First-principles data

Compound, Symmetry, System, lab value, Theory, Remark, Result
hexagonal Na3Sb (0001), "P6_3/mmc, #194", film 4.8 angstroms in thickness, "Na3Sb (P63/mmc): ionisation energy 3.1 eV (film, effective photoemission threshold of photocathode)", SCAN, -, ionization potential (IP) 2.82 eV
Al1 As3 Ga1 In1, "Imm2, #44", -, -, PET-OMAD-S+D3(BJ) (machine-learned potential), -, volume per atom 23.8 Å3/atom
HfZr2N3, C2/m, "(010) surface, 14.4 Å film", -, MACE-MPA-0 (machine-learned potential), -, surface energy 2.51 J/m2
Ga2 H2 Sr1, "P-3m1, #164", -, -, WC, -, calculated bandgap energy 0.00 eV
Ca1 Ge1 Si1, "R3m, #160", -, -, LDA, -, volume per atom 22.0 Å3/atom
anatase HfO2, -, "neutral hafnium vacancy defect, supercell size: 30 atoms", undoped HfO2 (amorphous): band gap 5.7 eV (electron energy loss spectroscopy), rSCAN, -, calculated widest DOS gap near the Fermi level EF 3.737 eV; calculated HOMO-LUMO energy gap ΔEHL 0.949 eV
Ge1 O3 Ti1, "R-3, #148", -, -, rev-vdW-DF2, -, volume per atom 14.1 Å3/atom
Cu2WP2Cl2, -, "neutral Cl vacancy in a sheet, 28-atom cell", -, PBEsol0, doubtful, ionization potential (IP) 5.59 eV
CdZnTe2, P-4m2, "neutral Cd vacancy, 32-atom cell, from the pure elements", -, SevenNet-0+D3(BJ) (machine-learned potential), -, formation energy 1.37 eV
α-quartz SiO2 (0001), -, film 7.3 angstroms in thickness, "SiO2 (amorphous): electron affinity 0.9 eV (300 K, approximate)", HSE06@PBE, -, EA 4.34 eV
As2 Fe2 Li1 Zn1 (110), "Pmma, #51", film 7.7 angstroms in thickness, -, PBEsol, doubtful, surface energy 1.43 J/m2
TiAl, P4/nmm, "(100) surface, 5.6 Å film", -, PBEsol, -, electronic density of states near the Fermi level (within about 0.2 eV) 0.963 states/eV per atom
Al1 In1 P1 Sb1, "P3m1, #156", "tin at the indium position, sublattice concentration 1/9", -, LDA, doubtful: it includes the strain energy of another functional's geometry, substitution energy 0.65 eV
OsSb2, Pnnm, "(100) surface, 11.9 Å film", -, LDA, -, vacuum work function 4.63 eV
Hf3 S5 Se3 Zr1, "Pm, #6", "2D form, 1 monolayer", -, PBE+D3(BJ), -, EA 5.21 eV
D022 TaAl3, "I4/mmm, #139", -, -, PBEsol, -, electronic density of states near the Fermi level (within about 0.4 eV) 0.189 states/eV per atom
Si4Ge3C, P-43m, -, -, PBE, doubtful: it includes the strain energy of another functional's geometry, "energy of mixing ΔE_mix (reference states: SiGe and SiC, both in space group F-43m) 281.2 meV/atom"
Ge1 Ni1 Pd1 Si1 (100), "Pmn2_1, #31", film 5.0 angstroms in thickness, -, PET-OMat-S (machine-learned potential), -, surface energy 1.13 J/m2
Cd1 Li2 Mn3 O8, "R-3m, #166", -, -, LDA+U, -, largest local spin magnetic moment μ_spin 3.124 μB
tetragonal SrTiO3 (100), -, film 5.6 angstroms in thickness, -, PBE, -, surface energy 0.78 J/m2
orthorhombic PbF2, -, "gold at the lead position, sublattice concentration 1/8", -, PET-OMat-S (machine-learned potential), -, substitution energy 5.00 eV
ZB InAs, -, "neutral indium vacancy defect, 32-atom simulation cell, In-rich chemical potentials", -, MACE-MPA-0 (machine-learned potential), -, formation energy 1.84 eV
C1 Si5, "C2/m, #12", "magnesium at the silicon position (site 1 of 5), sublattice concentration 1/20", -, LDA, -, electronic density of states near the Fermi level (within about 0.4 eV) 0.163 states/eV per atom
HfTa2NbC4, C2/m, -, -, PBEsol, -, formation energy -0.77 eV/atom